DFT results

Within GGA-PBE, ZnGeN2 (P3m1) is found to have a lattice constant a of 3.214 Å, a lattice constant c of 5.358 Å, a density of 5.751 g/cm³ and a mean distance to the nearest neighbour of 1.893 Å.
Ti₂Nb₂VN₅ (R3m) ((0001) in-plane biaxial strain of +1.5%) was studied in DFT-LDA, where its lattice constant a equals 3.022 Å, its lattice constant c equals 36.38 Å, its density equals 6.970 g/cm³, its mean distance to the nearest neighbour equals 2.106 Å, its shortest distance from V to its first shell of neighbours equals 2.064 Å and its longest distance from V to its first shell of neighbours equals 2.085 Å.